ωB97M-V//ωB97X-D3(BJ) run on gaseous GaHCl2, name: dichlorohydridogallium finished: energy of the optimised cation relative to the vertically ionised molecule = -0.75 eV, ΔE for anion relaxation from the neutral equilibrium structure = -1.17 eV
ωB97M-V//ωB97X-D3(BJ) run on gaseous VO(OMe), name: methoxooxovanadium finished: energy of the optimised cation relative to the vertically ionised molecule = -0.78 eV, ΔE for anion relaxation from the neutral equilibrium structure = -0.16 eV
ωB97M-V//ωB97X-D3(BJ) run on gaseous RuCpMe(CO), name: carbonyl(cyclopentadienyl)(methyl)ruthenium finished: energy of the optimised cation relative to the vertically ionised molecule = -0.47 eV, ΔE for anion relaxation from the neutral equilibrium structure = -0.44 eV
ωB97M-V//ωB97X-D3(BJ) run on gaseous TaCl2(NH2), name: amidodichlorotantalum (remark: a ground state's spin is unsure; spin-contaminated) finished: energy of the optimised cation relative to the vertically ionised molecule = -0.56 eV, ΔE for anion relaxation from the neutral equilibrium structure = -0.09 eV
ωB97M-V//ωB97X-D3(BJ) run on gaseous W(CO)(NH3), name: ammine(carbonyl)tungsten finished: energy of the optimised cation relative to the vertically ionised molecule = -0.09 eV
ωB97M-V//ωB97X-D3(BJ) run on gaseous Sn(OAc)2, name: bis(acetato)tin finished: energy of the optimised cation relative to the vertically ionised molecule = -0.52 eV
ωB97M-V//ωB97X-D3(BJ) run on gaseous SnHBr, name: bromohydridotin finished: energy of the optimised cation relative to the vertically ionised molecule = -0.21 eV, ΔE for anion relaxation from the neutral equilibrium structure = -0.14 eV
ωB97M-V//ωB97X-D3(BJ) run on gaseous WO2Me2, name: dimethyldioxotungsten finished: energy of the optimised cation relative to the vertically ionised molecule = -0.29 eV, ΔE for anion relaxation from the neutral equilibrium structure = -0.48 eV
ωB97M-V//ωB97X-D3(BJ) run on gaseous AlMe2(SiCl3), name: dimethyl(trichlorosilyl)aluminium finished: cation energy change on optimisation from the neutral molecule's geometry (cation isomerises) = -1.13 eV, ΔE for anion relaxation from the neutral equilibrium structure = -0.63 eV
ωB97M-V//ωB97X-D3(BJ) run on gaseous C2H, name: ethynyl radical finished: energy of the optimised cation relative to the vertically ionised molecule = -0.11 eV, ΔE for anion relaxation from the neutral equilibrium structure = -0.06 eV
ωB97M-V//ωB97X-D3(BJ) run on gaseous Zn(NEt2), name: (diethylamido)zinc (remark: the ion is at best metastable) finished: energy of the optimised cation relative to the vertically ionised molecule = -0.21 eV
ωB97M-V//ωB97X-D3(BJ) run on gaseous Hf(tBu)(OMe)3, name: (tert-butyl)trimethoxohafnium finished: energy of the optimised cation relative to the vertically ionised molecule = -0.82 eV
ωB97M-V//ωB97X-D3(BJ) run on gaseous Ta(NH2), name: amidotantalum (remark: a ground state's spin is unsure; not a one-electron transition, so may not be a spectrum's first strong band) finished: energy of the optimised cation relative to the vertically ionised molecule = -0.05 eV
ωB97M-V//ωB97X-D3(BJ) run on gaseous Se(NH2)(NEtMe), name: amido(ethylmethylamido)selenium (remark: the ion is at best metastable) finished: energy of the optimised cation relative to the vertically ionised molecule = -1.17 eV
ωB97M-V//ωB97X-D3(BJ) run on gaseous Ru(OMe), name: methoxoruthenium finished: energy of the optimised cation relative to the vertically ionised molecule = -0.18 eV
ωB97M-V//ωB97X-D3(BJ) run on gaseous S(OH)(OiPr), name: hydroxo(isopropoxo)sulfur finished: energy of the optimised cation relative to the vertically ionised molecule = -0.64 eV